Calculated properties

| Formula | Space group | Theory | Formation energy from the elements [eV atom⁻¹] |
|---|---|---|---|
| Cs2Sn2Br5Cl | Pmc21 | DFT-r2SCAN | -1.5 |
| Al4P2AsSb | Pmm2 | DFT (LDA) | -0.5 |
| BeP2Rb4 | R-3m, rhombohedral | DFT (LDA) | -0.4 |
| LaSnN | P4/nmm | GAM | -0.4 |
| Al2TaZn | I-4m2, tetragonal | optPBE-vdW | -0.2 |
| F2O6SeTeTl2 | Pm, monoclinic | r2SCAN+D3(BJ) | -1.1 |
| CsNaSe | P-6m2, hexagonal | SCAN | -1.2 |
| AgBaScTe3 | Cmcm, orthorhombic | DFT-PBEsol | -1.2 |
| GaMoNi2 | P4/mmm, tetragonal | DFT-PBEsol | -0.2 |
| CoFePt4Ta2 | Cmmm, orthorhombic | DFT-HSE06 | -0.7 |
| CaF6LaNa | P3, trigonal | DFT-HSE06 | -3.9 |
| RhTi3 | Pm-3m, cubic | PET-OMat-S (machine-learned potential) | -0.3 |